AgKOS3Zn3 (space group Cm) / r2SCAN (remark: doubtful: the cell and its end members may not have kept one structure) / mixing energy relative to KAgZn3O4 and KAgZn3S4 in the Cm structure: 42.51 meV/atom
KAgZn3S2O2 (space group Cm) / SOGGA (remark: doubtful: it includes the strain energy of another functional's geometry) / mixing energy relative to KAgZn3O4 and KAgZn3S4 in the Cm structure: 54.12 meV/atom